Calculated properties

Within MACE-MPA-0 (machine-learned potential), Ti4AlO2S in P-6m2 (remark: doubtful: it relaxed to a cell whose proportions differ from the given one's by over 8%) is found to have a mean atomic volume of 12.7 Å^3/atom.
Within GGA-PBEsol, BaMgSbH in P3m1 is found to have a CBM effective mass of 0.26 m_e.
SrZnSO5 in C2/c was studied in LDA (remark: doubtful: it includes the strain energy of another functional's geometry), where its ΔEf equals -1.89 eV per atom.
Within SevenNet-l3i5 (machine-learned potential), MgZr2Al in P4/mmm is found to have a minimum optical phonon frequency ω_min at the Γ point (imaginary modes negative) of 126.4 cm-1.
Within GGA-PBEsol, Ca2Pd2Cu in Immm is found to have a density of states within about 0.2 eV of the Fermi energy of 0.344 states/eV per atom, a shear modulus (VRH average) of 30.08 GPa, an E_VRH of 79.65 GPa, a ħω_p (directional average) of 4.670 eV, a ⟨ρλ⟩ (orientational average) of 16.30 10⁻¹⁶ Ω m² and a polycrystalline Poisson's ratio ν (Hill average) of 0.324.
Zr2N2S in I4/mmm was studied in mTASK, where its calculated lowest direct band-gap energy E_dir equals 2.139 eV.
Within TASK, Ga2NP in R3m is found to have a density of states within about 0.2 eV of the Fermi energy of 0.043 states/eV per atom.
Rb2YScS4 in P-3m1 was studied in r²SCAN, where its CBM effective mass equals 0.80 m_e.
Within HSEsol, SrCu2In2 in I4/mmm is found to have a density of states within about 0.2 eV of the Fermi energy of 0.404 states/eV per atom.
Within rVV10, C2MgN2S2 in P21/c is found to have a CBM effective mass of 1.13 m_e.
Within DD-RSH-CAM, calcium trisulfide in Aea2 is found to have a calculated lowest direct band-gap energy E_dir of 2.395 eV.
NaSbSe2 in R-3m (+0.75% (11-20) biaxial strain) was studied in r²SCAN, where its calculated lowest direct band-gap energy E_dir equals 1.189 eV. In the lab, unstrained NaSbSe2 (Fm-3m) shows a band gap of 1.3 eV (298 K, approximate).
Ta5Pt in Cmmm was studied in GGA-PBEsol, where its bulk modulus B equals 228 GPa.
MgWO4 in P21/c was studied in GGA-PBEsol, where its minimum optical phonon frequency ω_min at the Γ point (imaginary modes negative) equals 12.59 cm-1.
Within GGA-PBEsol, RhPdCu6 in P4/mmm (using the RhNiCu6 cell parameters) (remark: doubtful) is found to have a density of states within about 0.2 eV of the Fermi energy of 0.663 states/eV per atom.
Within HSE, Cu2CdVS2Se2 in Fmm2 is found to have a ΔEf of -0.64 eV per atom.